{"compound": "monoclinic Ti10B5CSi4", "space_group": "Pm", "method": "rMS-RPBEl", "remark": "doubtful: it includes the strain energy of another functional's geometry", "E_mix (ref. Ti5C3Si2 and Ti5B3Si2, both R-3m) [meV per atom]": -1.096}